Calculated properties

Formula  Symmetry  Case  Method  Remark  Result
C<sub>2</sub>H<sub>5</sub>(ads) → CH<sub>3</sub>CH(ads) + H(ads) on the Rh(100) surface  -  -  rev-vdW-DF2  -  C–H distance in the transition state, breaking bond 1.60 Å; abs(ν<sub>imag</sub>) at the TS, rigid slab 760 cm-1; total net Bader charge of the adsorbed species in the TS geometry -0.12 e; zero-point energy contribution to the forward activation barrier -0.11 eV
beta-Si3N4  P63/m  Os on Si's site, charge +1, spin 1/2, about Cs symmetry, nucleus: N with 2 Si at 1.73 to 1.75 Å and 1 Os at 1.88 Å, 1.88 Å from the atom with the most spin, mean of 2 alike  DD-PBE0 on HSE06 geometries  -  ¹⁴N Fermi contact hyperfine constant 4.28 MHz; nitrogen-14 anisotropic hyperfine parameter (A∥ − a)/2 8.71 MHz; atomic spin population (Voronoi partitioning) 0.156 electrons
aqueous conversion of [Ge(C6H5O)(OH)3(H2O)] (trigonal bipyramidal, singlet, ligand bound by 1 phenolic O) to [Ge(C6H5O)(OH)3] (tetrahedral, singlet, ligand bound by 1 phenolic O)  -  balanced by liquid water; ligand, in any protonation state: phenolate  ωB97M-V/SMD//B3LYP-D4 with 12 explicit outer waters and a learned potential's vibrations  not checked against measurements; unsure by about 10 kJ/mol  standard-state Gibbs free energy change (25 °C) 7.0 kJ/mol
NbAl<sub>3</sub>  I4/mmm, tetragonal  V_Al–N complex, the lowest of the inequivalent Al sites, N next to 3 Al and 2 Nb, including the vacancy's formation, N taken from N2 gas, removed Al referred to the pure element  r2SCAN meta-GGA  not checked against measurements  energy of solution ΔE<sub>sol</sub> (ZPE not included) 1.78 eV; solution energy E<sub>sol</sub> including zero-point energy 1.80 eV
bare Ru(0001)  -  band of the bend of CH bonded to two C and Ru (mixed with the C-C stretch of CH bonded to two C and Ru; the 5th highest in wavenumber of 7 such; one mode per cell) at the reacting site after the step RuCp2 → Ru(C5H5)* + C5H5*, 1.0 nm² cell  r2SCAN+rVV10  such values missed their lab check in r2SCAN+rVV10; the product may have lower forms  ω<sub>harm</sub> 956 cm-1; harmonic wavenumber after deuteration (H → D) 746 cm-1
polar Pca2₁ phase of HfO<sub>2</sub> with 6.25 cat.% Er and compensating vacancies on 1.56% of O sites  -  clamped to the polar phase's (001) plane at -2% biaxial strain, in its own lowest orientation, one quasi-random Hf30Er2O63 cell  DFT-LDA  not checked against measurements  smallest pseudocubic lattice constant 4.891 Å; intermediate pseudocubic lattice constant 5.089 Å; long-axis lattice parameter of the pseudocubic cell 5.215 Å
amorphous indium gallium zinc oxide with an atomic ratio of In:Ga:Zn = 1:4:1  -  Ga atom (bonded to 4 O at 1.81 to 1.86 Å), defect-free, quenched sample 8  HSE06 on r2SCAN geometries  such values missed their lab check; a learned potential made the glass  C_Q(⁷¹Ga) 18.6 MHz
anatase TiO2 with 1 La for Ti and 1 P for Ti in 16 formula units  -  lowest arrangement found, stress-free, space group P1, the ideal anatase cell's axes a ≤ b  r2SCAN+rVV10  not checked against measurements  unit-cell dimension a 3.738 Å; unit-cell dimension b 3.868 Å; cell parameter along the c axis 9.800 Å; cell volume divided by the number of formula units 35.43 Å3; max. cell-angle deviation from 90° 0.3 deg
gaseous NbF2Cl3  -  name: trichlorodifluoroniobium  binary-encounter-Bethe (BEB) theory on Hartree-Fock orbitals with an ωB97M-V threshold  not checked against measurements  ⟨σ<sub>ion</sub> v⟩ for Maxwellian electrons at kT_e = 2 eV 1.1e-16 m³/s
an extra C atom in amorphous Ta4N5  -  in one cell, at the most stable site, with nearby atoms Ta 2.11, Ta 2.18, Ta 2.22, Ta 2.24, Ta 2.26 Å away, without zero-point energy  PBEsol on rescaled r2SCAN geometries  not checked against measurements; a cell of the glass isn't fully settled; a most stable site has a host atom moved to another place, and a lower one may have been missed; a learned potential made the glass  solution energy per solute atom at the energetically preferred site, with respect to diamond -0.35 eV
bare θ-TaN(0001), ending in Ta  -  Si atom (in C4H12NSi; bonded to N and 2 C, and to 2 Ta of the surface) of reacted SiMe2(NMe2)2 (split into C4H12NSi (on Ta) and C2H6N (on Ta)), coverage 1.12 per nm²  RPBE ΔSCF on r2SCAN+rVV10 geometries  not checked against measurements; the surface is metastable, as it has a lower form; other products may be lower  core-level Si 2p3/2 binding-energy shift (relative to Si bonded to 2 N and 2 C in gaseous SiMe2(NMe2)2, after adding the adsorbate-free surface's work function) -0.68 eV
M-phase (P21/c) Hf<sub>0.5</sub>Zr<sub>0.5</sub>O<sub>2</sub> (-111) film with 6 layers of metal ions and vacuum on both sides  -  Hf and Zr in alternate planes, with 2 H2O taken up on each face, doped with 1 Ti for Hf per 44 Å² cell, dopants in the middle layers  r2SCAN+rVV10  not checked against measurements  average ECN of Ti 5.5; average length of the bonds formed by titanium 1.999 Å; avg. Ti partial charge (Bader) 2.33 e; mean Δ(bond vector) far from dopants 0.01 Å
VN  P-6m2  Pt migration by the vacancy mechanism, on V's site, paired with a vacancy of V  RPBE on r2SCAN geometries  the same calculation in r2SCAN missed its lab check; a structure wasn't relaxed in its final electronic state  E<sub>a</sub> for diffusion at constant c<sub>v</sub> 1.93 eV
Ta(110) with 0.8 F per nm² on its terrace  -  etch step *TaF3 + *F → TaF4(g) (the Ta is an adatom, and takes F from the terrace), 1.23 nm² cell  transition-state theory on rev-vdW-DF2//r2SCAN+rVV10  not checked against measurements; a higher saddle may lie on the way; its electronic state is in doubt; the products lie above the transition state  log10 of the rate constant of the barrier-crossing step at 25 °C, with k in s⁻¹ 4.9; log10 of the rate constant of the barrier-crossing step at 250 °C, with k in s⁻¹ 8.2; log10 of the rate constant of the barrier-crossing step at 600 °C, with k in s⁻¹ 9.9
hydroxylated (101) face of α-cristobalite (SiO<sub>2</sub>) bearing 4.9 Q³ silanols per nm²  -  etch step (*O)SiF3 + H2O(g) + H2O(g) → *OH + H2O(g) + SiF3(OH)(g) (H2O breaking the last Si-O back bond, with a second H2O as the proton's relay; once the site has reacted with 2 HF), 1.63 nm² cell  r2SCAN+rVV10  -  final-state length of the newly formed O–H bond 0.97 Å
3C-GaP  -  Ga-site vacancy (VGa), net spin 3 μB at charge 0 and 2 μB at charge -1  r2SCAN meta-GGA  the spin is unsure; this method missed its lab check  (0/1−) acceptor level above the valence band 0.30 eV; (0/1−) acceptor level below the conduction band 1.55 eV
amorphous In-Zn-O with In:Zn = 2:1  -  O atom (bonded to 1 In and 3 Zn at 1.92 to 2.10 Å), defect-free, quenched sample 3  HSE06 on r2SCAN geometries  such values missed their lab check; a learned potential made the glass  NQCC C_Q for ¹⁷O 2.59 MHz
ordered Mg<sub>0.5</sub>Zn<sub>0.5</sub>Se  P-4m2, tetragonal  Ag incorporated on the Mg sublattice (AgMg), an ordered alloy, in the growth that favours it most, with chemical potentials relative to the elements of -0.15 eV for Ag and -2.88 eV for Mg  r2SCAN+rVV10 with HSE06 band edges + a polaron self-interaction correction  not checked against measurements  formation energy in the 0 charge state with the Fermi level at the valence band maximum 0.73 eV
reaction AlH(Me-amd)* → AlH* + Me-amd* on Al/Cu-terminated θ-CuAl2(101)  -  Me-amd: N,N'-dimethylacetamidinate  rev-vdW-DF2  this method puts whole depositions too far uphill  surface reaction energy ΔE, each adsorbate in its own cell 0.29 eV
Si3H8 adsorbed on Ni/Si-terminated NiSi(111) precovered with 8.6 CO per nm²  -  1.16 nm² cell  rev-vdW-DF2  the surface itself rearranges  net atoms-in-molecules (AIM) charge of the adsorbate 0.05 e; adsorption-induced work function shift Δφ -0.16 eV; highest adsorbate normal-mode frequency (harmonic approximation) 2174 cm-1
zincite (ZnO)  -  Cu–Al complex (CuZn–AlZn), charge 0, atom: Al with 4 O at 1.75 to 1.80 Å, part of the defect  r2SCAN meta-GGA  -  net Bader charge on Al in the ground state 2.47 e
amorphous indium gallium zinc oxide with an atomic ratio of In:Ga:Zn = 1:1:2  -  In atom (bonded to 6 O; to 5 O without the defect; 3.75 Å from the defect) at interstitial H (charge -1; as H on metal; nearest metals Zn at 1.6 Å, Ga at 1.8 Å, Zn at 2.9 Å, Ga at 3.0 Å and Ga at 3.3 Å)  r2SCAN meta-GGA  such values missed their lab check, which had only other elements; a learned potential made the glass; usually not the lowest form at this charge; includes a lasting rearrangement of the glass  ¹¹⁵In nuclear quadrupole coupling constant (C_Q) 109 MHz; EFG tensor asymmetry 0.39
restructured clean β-Ga<sub>2</sub>O<sub>3</sub>(010) after a surface uptake of 15.3 HCl nm⁻²  -  1.37 nm² cell  r2SCAN+rVV10  a rebuilt layer, which a real surface needn't reach  mean net atomic charge (Bader) before modification, surface O that gains 1 added H neighbors -1.28 e; pre-modification average O–Ga back-bond distance (bonds that remain unbroken) at surface O sites that bind 1 added H 1.911 Å
MoP  P-6m2, hexagonal  migration of the Ni interstitial  HSE06 on r2SCAN geometries  not checked against measurements; a hybrid on so coarse a k-mesh is unreliable in a metal  activation energy for migration in the [001] direction 2.19 eV
amorphous In-Ga-Zn oxide (In:Ga:Zn = 1:3:2)  -  Zn atom (bonded to 5 O; 3.17 Å from the defect) at an O vacancy (charge 0; the missing O was bonded to 1 In and 2 Ga; nearest metals Ga at 1.6 Å, Ga at 1.8 Å, In at 2.5 Å, Ga at 3.0 Å and Zn at 3.2 Å)  r2SCAN meta-GGA  not checked against measurements; a learned potential made the glass; with the core hole its sign may differ  initial-state Zn 1s core-level binding energy shift relative to the Zn average in the defect-free film -0.11 eV; change in the atom's initial-state Zn 1s binding energy on introducing the defect 0.12 eV
the aqueous cleavage of the Mo-N bond of MoO2(OH)-NHMoO2OH (a cluster model of the oxidised surface of a nitride of Mo) by F⁻  -  3 further explicit waters, etchant at 1 mol/L, a path on which the metal first binds the new group  PBE0-D3(BJ)/SMD//B3LYP-D4  this method missed its lab check; includes the metal's uptake of water; the metal may hold too few waters; forms with a further bridge, which can be much lower, were left out  reactant-complex free energy at 25 °C, referenced to the free reactants -13.0 kJ/mol; ΔG at 25 °C from the separated reactants to the first transition state (Mo–F bond formation with hydrogen transfer) -9.3 kJ/mol; ΔG(INT) relative to isolated reactants (bond unbroken, new metal-bound group other than H₂O, T = 25 °C) -43.4 kJ/mol; Gibbs free energy change ΔG on going from the separated reactants to the second TS (Mo–N scission) at 25 °C -35.0 kJ/mol; Gibbs free energy of the product complex relative to the separated reactants at 25 °C -76.8 kJ/mol
monoclinic HfO<sub>2</sub>  -  vacancy–vacancy complex (VO–VO), on the O site with 4 Hf neighbours at a mean 2.20 Å and the O site with 3 Hf neighbours at a mean 2.08 Å, net spin 1 μB at charge +1 and 0 μB at charge 0  HISS  this method missed its lab check  (1+/0) donor level above the valence band 4.81 eV; (1+/0) donor level below the conduction band 1.77 eV
wurtzite Al<sub>0.67</sub>Sc<sub>0.33</sub>N(0001) film sandwiched between two Pt(111) electrodes under short-circuit boundary conditions  -  8 cation planes thick, ordered alloy with zigzag chains of the rarer cation, fcc Pt strained to fit the film, abrupt single-domain model, with Al in place of the metal of the electrode's first plane at its top interface, polarized away from the top interface, at the interface that the polarization points away from  r2SCAN+rVV10  not checked against measurements; an electrode reconstructed  interlayer spacing between the last cation layer of the film and the first electrode layer 3.77 Å; rumpling of the electrode's first atomic plane 2.68 Å; electrode Bader charge (half nearest the interface) 8.49 e/nm²; average atoms-in-molecules (AIM) charge q(N) of the film's outermost nitrogen -2.19 e; maximum vertical offset Δz of the film's N from its outermost cations (positive toward the electrode) 0.74 Å
N on O's site near the interface of amorphous Al2O3 on amorphous InGa3Zn2O8  -  1.2 Å into the amorphous Al2O3 from interface 1, at a site bonded to 2 Al + 1 Ga  HSE06 hybrid DFT  one site in one model  total spin magnetic moment (q = +1) 0.00 Bohr magnetons; N–O bond length, the shortest bond of the N atom, in charge state +1 1.492 Å; IAO partial charge on N (charge state +1) -0.69 e
rhombohedral YOF  R-3m  Br on O's site  HSE06 hybrid DFT  this charge state isn't settled  nearest-neighbour distance d<sub>NN</sub> of Br (neighbour: Y), charge -2 2.64 Å; Br dopant offset from the lattice site at q = -2 0.47 Å; nearest-neighbour distance d<sub>NN</sub> of Br (neighbour: Y), charge -3 2.64 Å; Br dopant offset from the lattice site at q = -3 0.48 Å
alpha-Al<sub>2</sub>O<sub>3</sub>  R-3c, rhombohedral  Sc incorporated on the Al sublattice (ScAl), net spin 0 μB at charge 0 and 1 μB at charge -1  r2SCAN meta-GGA  -  generalised configuration coordinate offset ΔQ between the 0 and -1 charge states 1.10 amu^½ Å; maximum atomic displacement between charge states 0 and -1 0.09 Å
gaseous BH2(CF3)  -  name: (trifluoromethyl)borane  binary-encounter-Bethe (BEB) theory on G0W0 levels//ωB97X-D3(BJ)  not checked against measurements  total EI cross section (200 eV) 6.61 Å²; total EI cross section (500 eV) 4.29 Å²; total EI cross section (1000 eV) 2.71 Å²